Computed values

We ran PET-OMat-S+D3(BJ) (machine-learned potential) on Mg3Cd2ZnS6 in P3m1 and found that its elastic stiffness constant C<sub>44</sub> is 16.39 GPa, its polycrystalline Poisson's ratio ν (Hill average) is 0.365, its polycrystalline P-wave velocity is 5.017 km s⁻¹, its S-wave velocity of the polycrystalline material is 2.316 km s⁻¹ and its θ<sub>D</sub> from the mean sound velocity is 274.1 K. When ordered ZnS<sub>0.8</sub>Te<sub>0.2</sub> in I-4, no. 82 is calculated with SevenNet-l3i5 (machine-learned potential), the elastic stiffness constant C<sub>44</sub> is 35.36 GPa, the polycrystalline Poisson's ratio ν (Hill average) is 0.324, the polycrystalline P-wave velocity is 4.695 km s⁻¹, the S-wave velocity of the polycrystalline material is 2.398 km s⁻¹ and the θ<sub>D</sub> from the mean sound velocity is 285.7 K. We ran MACE-MPA-0 (machine-learned potential) on CsNa2As in R3m and found that its elastic stiffness constant C<sub>44</sub> is 3.43 GPa and its polycrystalline Poisson's ratio ν (Hill average) is 0.235. When TaPd<sub>6</sub>Sb in P4/mmm, no. 123 is calculated with PET-OMAD-S (machine-learned potential), the elastic stiffness constant C<sub>44</sub> is 84.20 GPa, the polycrystalline Poisson's ratio ν (Hill average) is 0.357, the polycrystalline P-wave velocity is 4.535 km s⁻¹, the S-wave velocity of the polycrystalline material is 2.138 km s⁻¹ and the θ<sub>D</sub> from the mean sound velocity is 287.6 K. We ran SevenNet-l3i5 (machine-learned potential) on CdHg<sub>4</sub>SeTe<sub>4</sub> in R3m, no. 160 and found that its elastic stiffness constant C<sub>44</sub> is 10.15 GPa, its polycrystalline Poisson's ratio ν (Hill average) is 0.344, its polycrystalline P-wave velocity is 2.674 km s⁻¹, its S-wave velocity of the polycrystalline material is 1.303 km s⁻¹ and its θ<sub>D</sub> from the mean sound velocity is 132.5 K. When Mg2TiRh4In in P4/mmm is calculated with PET-OMat-S (machine-learned potential), the elastic stiffness constant C<sub>44</sub> is 78.97 GPa, the polycrystalline Poisson's ratio ν (Hill average) is 0.292, the polycrystalline P-wave velocity is 5.357 km s⁻¹, the S-wave velocity of the polycrystalline material is 2.903 km s⁻¹ and the θ<sub>D</sub> from the mean sound velocity is 387.5 K. When WPt5Al4 in P4/mmm is calculated with SevenNet-l3i5 (machine-learned potential), the elastic stiffness constant C<sub>44</sub> is 24.77 GPa, the polycrystalline Poisson's ratio ν (Hill average) is 0.418, the polycrystalline P-wave velocity is 3.957 km s⁻¹, the S-wave velocity of the polycrystalline material is 1.486 km s⁻¹ and the θ<sub>D</sub> from the mean sound velocity is 204.6 K. When Hf3ZrMo2N6 in P-6m2 is calculated with MACE-MPA-0 (machine-learned potential), the elastic stiffness constant C<sub>44</sub> is 115.1 GPa, the polycrystalline Poisson's ratio ν (Hill average) is 0.308, the polycrystalline P-wave velocity is 6.037 km s⁻¹, the S-wave velocity of the polycrystalline material is 3.180 km s⁻¹ and the θ<sub>D</sub> from the mean sound velocity is 472.4 K. We ran GFN1-xTB (tight binding) on ordered InP<sub>0.4</sub>As<sub>0.6</sub> in I-4m2, no. 119 and found that its elastic stiffness constant C<sub>44</sub> is 22.15 GPa, its polycrystalline Poisson's ratio ν (Hill average) is 0.364, its empirical Vickers hardness estimate is 2.645 GPa, its polycrystalline P-wave velocity is 3.964 km s⁻¹, its S-wave velocity of the polycrystalline material is 1.834 km s⁻¹ and its θ<sub>D</sub> from the mean sound velocity is 203.9 K. We ran PET-OMat-S (machine-learned potential) on Y<sub>3</sub>Ag<sub>2</sub>Ga in P4/mmm, no. 123 and found that its elastic stiffness constant C<sub>44</sub> is 37.69 GPa, its polycrystalline Poisson's ratio ν (Hill average) is 0.303, its polycrystalline P-wave velocity is 3.996 km s⁻¹, its S-wave velocity of the polycrystalline material is 2.124 km s⁻¹ and its θ<sub>D</sub> from the mean sound velocity is 245.8 K. We ran MACE-MPA-0 (machine-learned potential) on RhCu2In in P4/mmm and found that its elastic stiffness constant C<sub>44</sub> is 75.11 GPa, its polycrystalline Poisson's ratio ν (Hill average) is 0.320, its polycrystalline P-wave velocity is 4.691 km s⁻¹, its S-wave velocity of the polycrystalline material is 2.415 km s⁻¹ and its θ<sub>D</sub> from the mean sound velocity is 328.6 K. When Cd<sub>2</sub>PbZnSe<sub>4</sub> in I-42m, no. 121 is calculated with PET-OMAD-S+D3(BJ) (machine-learned potential), the elastic stiffness constant C<sub>44</sub> is 8.54 GPa, the highest phonon frequency at q = 0 for the cell used in the calculation is 216.1 1/cm, the polycrystalline Poisson's ratio ν (Hill average) is 0.452, the polycrystalline P-wave velocity is 3.002 km s⁻¹, the S-wave velocity of the polycrystalline material is 0.885 km s⁻¹ and the θ<sub>D</sub> from the mean sound velocity is 99.15 K. We ran SevenNet-l3i5 (machine-learned potential) on AgNiTe<sub>2</sub> in R-3m, no. 166 and found that its elastic stiffness constant C<sub>44</sub> is 4.17 GPa, its polycrystalline Poisson's ratio ν (Hill average) is 0.440, its polycrystalline P-wave velocity is 3.154 km s⁻¹, its S-wave velocity of the polycrystalline material is 1.032 km s⁻¹ and its θ<sub>D</sub> from the mean sound velocity is 123.9 K. We ran PET-OMat-S (machine-learned potential) on ordered Ta<sub>0.5</sub>Nb<sub>0.5</sub>N in P-6, no. 174 and found that its elastic stiffness constant C<sub>44</sub> is 178.2 GPa, its polycrystalline Poisson's ratio ν (Hill average) is 0.266, its polycrystalline P-wave velocity is 7.025 km s⁻¹, its S-wave velocity of the polycrystalline material is 3.967 km s⁻¹ and its θ<sub>D</sub> from the mean sound velocity is 579.9 K. We ran PET-MAD-S 1.6 (machine-learned potential) on Mg<sub>3</sub>In<sub>2</sub>O<sub>6</sub> in R3m, no. 160 and found that its elastic stiffness constant C<sub>44</sub> is 54.49 GPa, its polycrystalline Poisson's ratio ν (Hill average) is 0.332, its polycrystalline P-wave velocity is 6.531 km s⁻¹, its S-wave velocity of the polycrystalline material is 3.278 km s⁻¹ and its θ<sub>D</sub> from the mean sound velocity is 468.5 K. We ran SevenNet-0 (machine-learned potential) on In<sub>4</sub>NPAs<sub>2</sub> in R3m, no. 160 and found that its elastic stiffness constant C<sub>44</sub> is 10.85 GPa, its polycrystalline Poisson's ratio ν (Hill average) is 0.364, its empirical Vickers hardness estimate is 2.491 GPa, its polycrystalline P-wave velocity is 3.772 km s⁻¹, its S-wave velocity of the polycrystalline material is 1.746 km s⁻¹ and its θ<sub>D</sub> from the mean sound velocity is 200.0 K.